Simulation summary

Hf2S2TeSe (space group Cm), 1 + 1 superlattice
functional: r²SCAN+D3(BJ)
mean nearest-neighbour (NN) distance of selenium for a coordination number of 3: 2.649 Å
mean nearest-neighbour (NN) distance of tellurium for a coordination number of 3: 2.870 Å

CeHfO4 (space group P4/nmm), m/n superlattice, m = 2, n = 2
functional: GGA-PBE
directionally averaged hole effective mass (harmonic mean): 0.901 m₀